DFT results

Q: What does DD-PBE0 on HSE06 geometries give for a magnesium-on-aluminum substitution paired with a magnesium-on-aluminum substitution in AlN (charge -1, spin 1/2, about Cs symmetry, nucleus: N with 4 Al at 1.88 to 1.90 Å, 2.94 Å from the atom with the most spin, mean of 2 alike)?
A: The isotropic ¹⁴N hyperfine coupling a is 1.28 MHz, the axial ¹⁴N hyperfine coupling b (A∥ = a + 2b) is 1.59 MHz, the quadrupole coupling eQVzz/h of ¹⁴N is 0.12 MHz and the net spin on the atom (in its Voronoi cell) is 0.026 electrons.